wurtzite ZnO with Ca on 25% of the cation sites, (0001) film at +2% biaxial strain, one quasi-random Zn36Ca12O48 cell by DFT (LDA) (remark: not checked against measurements) → a lattice parameter 3.390 angstrom, c-axis length 5.008 angstrom
1 Nb_Mg + 3 Li_Mg in 16-formula-unit rock-salt MgO, lowest arrangement found, stress-free, space group Fmm2, pseudocubic axes a ≤ b ≤ c by DFT-PBEsol (remark: not checked against measurements) → unit cell parameter a 4.196 angstrom, lattice parameter b 4.236 angstrom, cell length c 4.236 angstrom, V per formula unit 18.82 Å³, largest absolute difference between a cell angle and 90° 0.2 deg
TiO2 in the rutile structure with Sc on 2 of the Ti sites and 1 O site left vacant in 8 formula units, lowest arrangement found, (101) film clamped to the lattice of SnO2, space group P1, the ideal rutile cell's axes by DFT (LDA) (remark: not checked against measurements; the film keeps a shear from its dopants' order) → unit cell parameter a 4.700 angstrom, lattice parameter b 4.727 angstrom, cell length c 3.001 angstrom
wurtzite ZnS with Cd on 4.17% of the cation sites, stress-free, one quasi-random Zn46Cd2S48 cell by DFT (LDA) (remark: not checked against measurements) → a lattice parameter 3.752 angstrom, c-axis length 6.164 angstrom